Calculated properties

According to PBEsol ΔSCF on r2SCAN+rVV10 geometries, a C atom (bonded to 3 H and C; 3.3 Å above the adsorbate-free surface's top heavy atom) of intact adsorbed acetylacetone (enol) on hydroxylated α-Al2O3(1-102), with 4.1 terminal OH and 4.1 bridging OH per nm² (coverage 0.82 per nm²) (remark: not checked against measurements; at best metastable, as a reacted form is lower) has a ΔBE(C 1s) vs. C bonded to 3 H and C in Hacac(g) (heavy neighbor at 1.50 Å) of -0.04 eV.